{"compound": "CaAlAsO", "space_group": "P63mc", "system": "(11-20) surface, 5.8 Å film", "method": "hybrid DFT (HSE06)", "electron affinity [eV]": 2.59}